First-principles data

TASK on r2SCAN+rVV10 geometries predicts that 2H-MoTe2 (P63/mmc) with N on 1% of the Te sites (2.6×10²⁰ cm⁻³) (bulk layered crystal, periodic array of neutral dopants, at the undoped r2SCAN+rVV10 lattice, no spin-orbit coupling) (remark: not checked against measurements; its carriers are neither clearly free nor bound; the valence band edge is ill-defined) has a computed centre of gravity of the minority-spin impurity band in the band gap above the top of the valence band of 0.33 eV, a computed lower edge of the minority-spin impurity band in the gap relative to the VBM of 0.31 eV, a computed upper limit of the minority-spin band of impurity gap states above the valence-band maximum (VBM) of 0.34 eV, an occupied fraction of the minority-spin impurity band in the gap of 3 %, an in-gap IB weight on N (minority spin, ↓) of 9 % and a total projected weight on N's neighbors of the in-gap impurity states in the minority spin channel of 13 %.